Simulation summary

Calculations on an unsupported (101) nanosheet comprising 5 cationic layers of t-HfO2 (P42/nmc) (1 O removed from each face of the 45 Å² slab cell with 2 F added for each one, indexed using cell edges of 3.6, 3.6 and 5.2 Å) with r2SCAN+rVV10 (remark: not checked against measurements; it may have no barrier to the lower form; only metastable; the k-mesh can miss a band edge) yield an ionisation energy (mean of both faces) of 8.25 eV, an electron affinity averaged over both surfaces of 3.21 eV and a calculated E_gap (counting any surface states) of 5.0 eV. Calculations on an isolated ZrO2(111) slab of 5 cation planes built from the cubic P-43m phase (in-plane lattice relaxed, with areas as cut, bare, held to its symmetry) with one-shot HSE06 on r2SCAN+rVV10 orbitals and geometries (remark: this method missed its lab check; keeps its phase only while its symmetry is held; the k-mesh can miss a band edge) yield an ionisation energy from the bulk band edge (face with the higher vacuum level) of 8.49 eV and a bulk-based ionization potential (IP) of the surface with lower E_vac of 8.39 eV. With one-shot HSE06 on r2SCAN+rVV10 orbitals and geometries, we obtain for a free-standing (001) film of 6 cation layers cut from monoclinic (P21/c) Hf0.5Zr0.5O2 (Hf and Zr in alternate planes, with 1 H2O taken up on each face per 27 Å² cell) (remark: this method missed its lab check; sensitive to the arrangement of H; the k-mesh can miss a band edge) an ionisation energy from the bulk band edge (face with the higher vacuum level) of 7.86 eV and a bulk-based ionization potential (IP) of the surface with lower E_vac of 7.76 eV.